Calculated properties

Task: estimate the SevenNet-l3i5 (machine-learned potential) result for an Al1 Ru2 Ta3(110) slab [P4/mmm] (thickness t = 6.3 Å).
Answer: γ$_{surf}$ 1.83 J/m²

Q: What does LDA give for a Ge2 Ir2 La1(100) slab [P4/nmm] (thickness t = 8.5 Å) (remark: doubtful: it includes the strain energy of another functional's geometry)?
A: The γ$_{surf}$ is 1.56 J/m².

Q: What does r²SCAN give for an Al1 Cu1 Ni1 Ti1(110) slab [F$\bar{4}$3m] (thickness t = 8.3 Å)?
A: The γ$_{surf}$ is 2.03 J/m².

Task: estimate the r²SCAN result for a Pd2 Sn1 Y1(10$\bar{1}$0) slab [P6$_{3}$/mmc] (thickness t = 7.8 Å).
Answer: γ$_{surf}$ 1.52 J/m²

Task: estimate the HISS result for a Ca1 Pt4 Sn2 Y1(11$\bar{2}$0) slab [P$\bar{6}$m2] (thickness t = 11.3 Å) (remark: doubtful: it includes the strain energy of another functional's geometry).
Answer: γ$_{surf}$ 1.27 J/m²

Task: estimate the LDA result for the (110) surface of Sc3AgIn2 [P4/mmm] (4.7 Å film) (remark: doubtful: it includes the strain energy of another functional's geometry).
Answer: γ$_{surf}$ 1.37 J/m²

Q: What does HISS+SOC give for a Cu1 In2 Sb2(001) slab [P2$_{1}$/c] (thickness t = 5.6 Å) (remark: doubtful: it includes the strain energy of another functional's geometry)?
A: The γ$_{surf}$ is 0.33 J/m².

Task: estimate the BLYP result for the (100) surface of CaRuSn [P4/nmm] (11.3 Å film) (remark: doubtful: it includes the strain energy of another functional's geometry).
Answer: γ$_{surf}$ 0.79 J/m²

Task: estimate the PET-MAD-S 1.6 (machine-learned potential) result for the (010) surface of Y5ZrSb6 [C2/m] (19.3 Å film).
Answer: γ$_{surf}$ 1.07 J/m²

Q: What does PBEsol give for the (110) surface of RuCo4Si5 [P4/mmm] (8.0 Å film)?
A: The γ$_{surf}$ is 1.20 J/m².

Q: What does HSEsol+SOC give for an Ag1 Bi1 O1 Se1(101) slab [P4/nmm] (thickness t = 7.3 Å) (remark: doubtful: it includes the strain energy of another functional's geometry)?
A: The γ$_{surf}$ is 0.58 J/m².

Task: estimate the HSE06 result for an Au3 Sn2 Sr1(110) slab [C2/m] (thickness t = 9.2 Å) (remark: doubtful: it includes the strain energy of another functional's geometry).
Answer: γ$_{surf}$ 0.62 J/m²

Task: estimate the LDA result for an Al1 Ni1 Pd1 Rh1(110) slab [F$\bar{4}$3m] (thickness t = 8.4 Å) (remark: doubtful: it includes the strain energy of another functional's geometry).
Answer: γ$_{surf}$ 2.14 J/m²

Q: What does r²SCAN give for an Ag2 Ge1 S3(010) slab [Imm2] (thickness t = 11.6 Å)?
A: The γ$_{surf}$ is 0.23 J/m².

Q: What does MACE-MPA-0 (machine-learned potential) give for a Co1 Rh4(10$\bar{1}$1) slab [R$\bar{3}$m] (thickness t = 6.9 Å)?
A: The γ$_{surf}$ is 2.15 J/m².

Task: estimate the HSE06 result for a Ge1 O4 Sn1(100) slab [Pmmm] (thickness t = 7.6 Å).
Answer: γ$_{surf}$ 1.85 J/m²

Q: What does SCAN give for the (110) surface plane of TlCl (thallous chloride) [Fm$\bar{3}$m] (thickness t = 11.2 Å) (remark: doubtful: it includes the strain energy of another functional's geometry)?
A: The γ$_{surf}$ is 0.21 J/m².

Q: What does PBEsol give for the (100) surface of ZrRu2Si2 [I4/mmm] (8.1 Å film)?
A: The γ$_{surf}$ is 2.63 J/m².

Task: estimate the HISS result for a Cu1 Rh4 Zr5(110) slab [P4/mmm] (thickness t = 7.0 Å) (remark: doubtful: it includes the strain energy of another functional's geometry).
Answer: γ$_{surf}$ 1.52 J/m²

Q: What does HSE06 give for an In3 S6 Sb1(010) slab [P2$_{1}$/m] (thickness t = 5.8 Å) (remark: doubtful: it includes the strain energy of another functional's geometry)?
A: The γ$_{surf}$ is 0.55 J/m².

Task: estimate the N12 result for the (11-20) surface of Al5PSb4 [R3m] (8.5 Å film) (remark: doubtful: it includes the strain energy of another functional's geometry).
Answer: γ$_{surf}$ 0.51 J/m²

Task: estimate the r²SCAN result for a Mn1 Na1 O4 Rb2(010) slab [P2$_{1}$/m] (thickness t = 8.9 Å).
Answer: γ$_{surf}$ 0.45 J/m²

Q: What does r2SCAN+rVV10 give for the (110) surface of TiCoNiZn [F-43m] (8.1 Å film)?
A: The γ$_{surf}$ is 2.37 J/m².

Task: estimate the r²SCAN result for a La1 Ni2 Sc1 Sn2(10$\bar{1}$0) slab [P$\bar{3}$m1] (thickness t = 15.3 Å).
Answer: γ$_{surf}$ 1.64 J/m²